Computed values

Calculations on La₅Ge₂Sb₂ (Cmce, orthorhombic) with r2SCAN+rVV10 yield an electrons per atom (filled shells, La 5d) of 2.0, an electrons per atom (filled shells, La 4f) of 0.1, a band centre from the Fermi level (filled shells, La 4f) of -1.56 eV, an electrons per atom (filled shells, Ge 4s) of 1.4, a band centre from the Fermi level (filled shells, Ge 4s) of -7.87 eV and an electrons per atom (filled shells, Ge 4p) of 2.9.

Calculations on LaIn₂Sb (P4/mmm, tetragonal) with r2SCAN+rVV10 yield an electrons per atom (filled shells, La 5d) of 2.4, a band centre from the Fermi level (filled shells, La 5d) of -2.68 eV, an electrons per atom (filled shells, La 4f) of 0.2, a band centre from the Fermi level (filled shells, La 4f) of -1.23 eV, an electrons per atom (filled shells, In 5s) of 1.3 and a band centre from the Fermi level (filled shells, In 5s) of -5.03 eV.

Calculations on HfCo₄In (F4̄3m, cubic) with r2SCAN meta-GGA yield an electrons per atom (filled shells, In 5p) of 2.8 and a band centre from the Fermi level (filled shells, In 5p) of -3.68 eV.

With r2SCAN meta-GGA, we obtain for Ca₅AsN₅ (Pbcm, orthorhombic) an electrons per atom (filled shells, As 4s) of 1.1, a band centre from the valence band top (filled shells, As 4s) of -13.06 eV, an electrons per atom (filled shells, As 4p) of 1.4, a band centre from the valence band top (filled shells, As 4p) of -4.07 eV, an electrons per atom (filled shells, N 2p) of 4.7 and a band centre from the valence band top (filled shells, N 2p) of -1.42 eV.

With r2SCAN+rVV10, we obtain for Cs₆PdSb₂ (R3̄m, rhombohedral) an electrons per atom (filled shells, Sb 5p) of 4.6 and a band centre from the Fermi level (filled shells, Sb 5p) of -1.25 eV.

With r2SCAN meta-GGA, we obtain for La₃Pd₇Si₄ (C2/m, monoclinic) an electrons per atom (filled shells, Si 3p) of 2.9 and a band centre from the Fermi level (filled shells, Si 3p) of -3.15 eV.

With r2SCAN meta-GGA, we obtain for Sc₂TiS₄ (C2/m, monoclinic) an electrons per atom (filled shells, Sc 3d) of 1.7, an electrons per atom (filled shells, Ti 3d) of 2.7, a band centre from the valence band top (filled shells, Ti 3d) of -2.28 eV, an electrons per atom (filled shells, S 3p) of 4.8 and a band centre from the valence band top (filled shells, S 3p) of -4.07 eV.

With r2SCAN meta-GGA, we obtain for Nb₈Pd (I4/mmm, tetragonal) an electrons per atom (filled shells, Nb 4d) of 4.2, a band centre from the Fermi level (filled shells, Nb 4d) of -1.82 eV, an electrons per atom (filled shells, Pd 4d) of 9.1 and a band centre from the Fermi level (filled shells, Pd 4d) of -3.99 eV.

With r2SCAN+rVV10, we obtain for Au₂BiTe (R3̄m, rhombohedral) an electrons per atom (filled shells, Te 5s) of 1.9, a band centre from the Fermi level (filled shells, Te 5s) of -11.68 eV, an electrons per atom (filled shells, Te 5p) of 4.4 and a band centre from the Fermi level (filled shells, Te 5p) of -3.53 eV.

With r2SCAN+rVV10, we obtain for KNaIn₂Br₆ (R3, rhombohedral) an electrons per atom (filled shells, K 3p) of 6.0, a band centre from the valence band top (filled shells, K 3p) of -12.98 eV, an electrons per atom (filled shells, In 5s) of 1.4, a band centre from the valence band top (filled shells, In 5s) of -3.58 eV, an electrons per atom (filled shells, In 5p) of 1.2 and an electrons per atom (filled shells, Br 4p) of 5.5.

With r2SCAN+U, we obtain for CaCu₃(P₂O₇)₂ (P2₁/c, monoclinic) an electrons per atom (filled shells, Cu 3d) of 9.2, a band centre from the valence band top (filled shells, Cu 3d) of -3.13 eV, an electrons per atom (filled shells, P 3p) of 1.1, a band centre from the valence band top (filled shells, P 3p) of -5.58 eV, an electrons per atom (filled shells, O 2p) of 5.1 and a band centre from the valence band top (filled shells, O 2p) of -3.24 eV.

With r2SCAN+U, we obtain for Ba4LaMn3O12 (R-3m) an electrons per atom (filled shells, Ba 5p) of 5.9, a band centre from the Fermi level (filled shells, Ba 5p) of -10.80 eV, an electrons per atom (filled shells, La 5d) of 1.3, a band centre from the Fermi level (filled shells, La 5d) of -2.60 eV, an electrons per atom (filled shells, La 4f) of 0.3 and a band centre from the Fermi level (filled shells, La 4f) of -1.61 eV.